First-principles data

Task: estimate the PET-OMAD-S (machine-learned potential) result for TiSSe in Cc.
Answer: volume 26 Å³ per atom